Computed values

Formula & Symmetry & System & Method & Remark & Result & measured \\
\hline
zinc-blende SiC & - & Ga$_{\mathrm{C}}$ & DD-RSH-CAM & a charge may not be stable; this method missed its lab check & (3+/2+) CTL above the VBM 0.20 eV; (3+/2+) CTL below the CBM 2.24 eV & - \\
diamond cubic Si & Fd-3m & Ni on Si's site, net spin 1 μB at charge -1 and 2 μB at charge -2 & r2SCAN & the spin is unsure; one charge would lose its carrier to a band; this method missed its lab check & (-/2-) CTL above the VBM 0.87 eV; (-/2-) CTL below the CBM -0.09 eV & Si (Fd-3m): defect level above the valence band = 0.7 eV (for Ni, double acceptor, second ionization level), defect level below the conduction band = 0.07 eV (single crystal, for Ni, double acceptor, substitutional, DLTS) \\
orthorhombic HfO$_{2}$ & No. 29 & Cu$_{\mathrm{i}}$ & G0W0 from r²SCAN + r²SCAN relaxation energies & a lower state may be missing; less sure for a partly filled d or f shell; the carriers may be the host's own; a charge may not be stable; the host's gap may be too narrow; not converged with the cell's size; not checked against measurements & (3+/2+) CTL above the VBM 0.57 eV & - \\
beta-Ga2O3 & C2/m & C on O's site next to N on O's site, in its lowest form at each charge & r2SCAN & not checked against measurements & (3+/+) CTL above the VBM 1.46 eV; ∂(ε(+3/+1) − E$_{VBM}$)/∂P -10 meV/GPa; ∂(E$_{CBM}$ − ε(+3/+1))/∂P 55 meV/GPa & - \\
β-Si$_{3}$N$_{4}$ & - & As$_{\mathrm{Si}}$ & r²SCAN with HSE06 band edges & the host's gap may be too narrow; this method missed its lab check & (+/-) CTL above the VBM 3.11 eV; (+/-) CTL below the CBM 2.66 eV & - \\
InGaZnO4 & P2/m & Li on Zn's site next to interstitial H, with its cations ordered, net spin 1 μB at charge +1 and 0 μB at charge 0 & HISS & this method missed its lab check & (+/0) CTL above the VBM 0.67 eV; donor ionization energy (+/0) 3.38 eV & - \\
W_Se in free-standing monolayer 2H-WSe$_{2}$ & - & - & HSE06 & such values missed their lab check & acceptor ionization energy (0/-) 1.55 eV; (0/-) CTL below the CBM 0.52 eV; ε(0/-1) vs. vacuum -3.92 eV & - \\
h-BN & No. 194 & As$_{\mathrm{B}}$ & HSE06 & the host's gap may be too narrow & (0/2-) CTL above the VBM 5.19 eV; (0/2-) CTL below the CBM 0.32 eV & - \\
Sc_Mo in free-standing monolayer 2H-MoTe$_{2}$ & - & - & r²SCAN+rVV10 & such values missed their lab check & acceptor ionization energy (0/-) 0.59 eV; (0/-) CTL below the CBM 0.59 eV; ε(0/-1) vs. vacuum -4.49 eV; (-/2-) CTL above the VBM 1.25 eV; (-/2-) CTL below the CBM -0.08 eV; ε(-1/-2) vs. vacuum -3.82 eV & - \\
quartz (SiO$_{2}$) & No. 154 & Os$_{\mathrm{Si}}$, overall spin moment 1 μB when the defect charge is +1, 0 μB when it is 0 & HISS & the spin is unsure; this method missed its lab check & (+/0) CTL above the VBM 3.62 eV; donor ionization energy (+/0) 5.35 eV & - \\
S_Mo in free-standing monolayer 2H-MoS$_{2}$ & - & - & r²SCAN+rVV10 & such values missed their lab check & (+/0) CTL above the VBM 0.03 eV; donor ionization energy (+/0) 1.73 eV; ε(+1/0) vs. vacuum -6.13 eV; acceptor ionization energy (0/-) 1.38 eV; (0/-) CTL below the CBM 0.39 eV; ε(0/-1) vs. vacuum -4.79 eV & - \\
wurtzite AlN & No. 186 & Pd$_{\mathrm{i}}$ & r²SCAN with HSE06 band edges & a lower state may be missing; less sure for a partly filled d or f shell; a charge may not be stable; an unsure finite-size correction; the host's gap may be too narrow & (4+/3+) CTL above the VBM 0.07 eV; (4+/3+) CTL below the CBM 5.53 eV & - \\
fluorite CaF$_{2}$ & - & P$_{\mathrm{F}}$ & G0W0 from r²SCAN + r²SCAN relaxation energies & an unsure finite-size correction; the carriers may be the host's own; a charge may not be stable; the host's gap may be too narrow; not converged with the cell's size; not checked against measurements & (6+/4+) CTL above the VBM 2.54 eV & - \\
O interstitial in amorphous In-Ga-Zn-O (In:Ga:Zn = 3:1:1) & - & at a site where it rests at charge 0 as a peroxide ion, with O bonded to Zn at 2.01 Å, Zn at 2.01 Å, Zn at 2.09 Å, and O bonded to Zn at 1.95 Å, In at 2.42 Å, Zn at 2.46 Å & r2SCAN & a learned potential made the glass; not checked against measurements, and a related check on crystals missed; one site in one model & (0/2-) CTL above the VBM 0.63 eV & - \\
monoclinic ordered Hf$_{0.5}$Zr$_{0.5}$O$_{2}$ & No. 4 & B$_{\mathrm{Hf}}$, atomically ordered alloy & G0W0 from r²SCAN + r²SCAN relaxation energies & a charge may not be stable; the host's gap may be too narrow; the carriers probably lie mostly on the host's atoms; not converged with the cell's size; not checked against measurements & (2+/+) CTL above the VBM 0.28 eV & - \\
Co interstitial within a freestanding 2H-WS$_{2}$ monolayer & - & - & dielectric-dependent range-separated hybrid r²SCAN & the same atoms are lower as another defect; such values missed their lab check & (2+/+) CTL above the VBM 0.13 eV; (2+/+) CTL below the CBM 2.80 eV; ε(+2/+1) vs. vacuum -6.31 eV; (+/0) CTL above the VBM 1.12 eV; donor ionization energy (+/0) 1.80 eV; ε(+1/0) vs. vacuum -5.31 eV & - \\
sapphire (Al$_{2}$O$_{3}$) & - & Ir$_{\mathrm{i}}$, spin-polarized, total moment 0 μB at charge state +3 and 1 μB at charge state +2, not the lowest-energy structure but a metastable one at charge state +2 & HSE06 & the same atoms are lower as another defect & (3+/2+) CTL above the VBM 4.62 eV; (3+/2+) CTL below the CBM 3.50 eV & - \\
orthorhombic Sb2Se3 & Pnma & Zn on Sb's site, on the 4c site with 6 Se neighbours at a mean 2.95 Å & DD-RSH-CAM & this method missed its lab check & (+/-) CTL above the VBM 0.36 eV; (+/-) CTL below the CBM 1.05 eV & - \\